Computed values

| Compound | Symmetry | Case | Functional | Remark | Result |
|---|---|---|---|---|---|
| dissociation of adsorbed HF into F* and H* on Ru(0001) at a F precoverage of 9.8 nm⁻² | - | 1.02 nm² cell | harmonic transition-state theory on RPBE//rev-vdW-DF2 | an adsorbed state may be short-lived; the barrier may be too high, as the path starts above the reactants' lowest state; the layer rearranges into a higher form than its reference, and a lower one may exist | lg(k$_{fwd}$/s⁻¹) at 200 °C -3.0; lg(k$_{fwd}$/s⁻¹) at 300 °C -0.1; lg(k$_{fwd}$/s⁻¹) at 400 °C 1.9 |
| gas-phase dissociative ionization e⁻ + PH2(NEt2) → PH(NEt2)⁺ + H + 2 e⁻ | - | - | CCSD(T)//ωB97X-D3(BJ) | not checked against measurements | 0 K thermochemical limit for the reaction 9.54 eV |
| gas-phase reaction SiMe2(NMe2)2 + HF → SiMeF(NMe2)2 + CH4 | - | - | ωB97M(2)//PBE0-D3(BJ) | not checked against measurements; the barrier from the reactants' complex may be much higher | ΔH‡ (298 K), one step, relative to separated reactants 138.0 kJ/mol |
| wurtzite Al0.67Sc0.33N with Mg on 8.33% of the cation sites and Si on 8.33% of the cation sites | - | stress-free, one quasi-random Al24Sc16Si4Mg4N48 cell | LDA | the same calculation in r2SCAN+rVV10 missed its lab check | thickness-mode electromechanical coupling coefficient kt² 31.5 % |
| gas-phase dissociative ionization e⁻ + Si(OMe)3(O2CH) → Si(OMe)2(O2CH) + OCH3⁺ (rearranged) + 2 e⁻ | - | - | r²SCAN-D4//ωB97X-D3(BJ) | not checked against measurements | 0 K thermochemical limit for the reaction 12.13 eV |
| wurtzite AlN | No. 186 | Ta substitutional on Al, charge +2, atom: Al with 4 N at 1.85 to 1.96 Å, 3.1 Å from the defect | HSE06 ΔSCF on r²SCAN geometries | such values missed their lab check, which had only other elements | ΔBE(Al 2p) vs. defect-free bulk 1.14 eV |
| the aqueous cleavage of the In-O bond of In(OH)F(H2O)-OIn(OH)2(H2O) (a cluster model of In2O3) by acid hydrolysis with H3O⁺ | - | 3 further explicit waters, etchant at 1 mol/L, hydrolysis | ωB97M-V/SMD//B3LYP-D4 | this method missed its lab check; the change with temperature is unreliable; the metal has fewer neighbors than in many solids, so may react far more easily than its film; the metal may hold too few waters; ωB97M-V's barriers on metals are below measured ones; forms with a further bridge, which can be much lower, were left out | Δ‡G at 80 °C (greatest increase from the reactants or any preceding local minimum) 60.4 kJ/mol; log10 of the reaction rate per bond in 1/s from the Eyring equation at 80 °C with 1 M etchant 3.9; Δ‡G at 160 °C (greatest increase from the reactants or any preceding local minimum) 63.0 kJ/mol; log10 of the reaction rate per bond in 1/s from the Eyring equation at 160 °C with 1 M etchant 5.4 |
| amorphous phase of In-Ga-Zn-O with 3:1:2 cation stoichiometry | - | O atom (bonded to 2 In and 2 Zn; 3.58 Å from the defect) at an O vacancy (charge +2; the missing O was bonded to 1 In, 1 Ga and 2 Zn; nearest metals Zn at 2.3 Å, In at 2.7 Å, Zn at 2.7 Å, Ga at 2.9 Å and Ga at 3.3 Å) | LAK on r²SCAN geometries | such values missed their lab check; a learned potential made the glass | ¹⁷O NMR quadrupolar coupling parameter C_Q -1.75 MHz |